First-principles data

When the F_O defect in amorphous InGaZnO₄ (at an O site originally bonded to Ga at 1.91 Å, In at 2.14 Å, In at 2.26 Å, In at 2.33 Å) is calculated with HISS (remark: a learned potential made the glass; not checked against measurements; one site in one model), the Fermi level, counted upwards from the conduction band minimum, at which the ion takes two electrons and parts into a neutral O vacancy and a distant ion (charge +1) is 0.80 eV.